Simulation summary

With r2SCAN meta-GGA, we obtain for Li4PH [I41/a, #88] a lattice constant a of 5.311 Å, a lattice constant c of 12.11 Å, a density of 1.162 g/cm³, a mean distance to the nearest neighbour of 1.995 Å and a shortest distance between two atoms of 1.905 Å.
Calculations on lead replacing tantalum in TaNbCN [P3m1, #156] (on 1 of 9 sublattice sites) with GGA-PBE yield a lattice constant a of 3.074 Å, a lattice constant c of 5.504 Å, a mean distance from the doped site to its 6 nearest neighbours of 2.449 Å and a change in volume per atom of 2.717 %.
With GGA-PBEsol, we obtain for Bi substituting for Se (site 4 of 7) in a sheet of Pt4Se7Te (1 in 14) a lattice constant a of 3.792 Å, a lattice constant b of 6.568 Å, a height between the outermost atoms of 8.011 Å, a mean distance from the doped site to its 3 nearest neighbours of 2.695 Å and a change in area per atom of 1.493 %.
Calculations on TaWSe4 [Pmmn, #59] with PBE+D3(BJ) yield a lattice constant a of 3.349 Å, a lattice constant b of 12.68 Å, a lattice constant c of 5.808 Å, a density of 9.165 g/cm³, a mean distance to the nearest neighbour of 2.552 Å and a mean spacing of the layers of 6.341 Å. In experiments on W0.50Ta0.50Se2 (alloy, CdCl2 type, R-3m), the density is 8.999 g/cm³ (powder, X-ray density).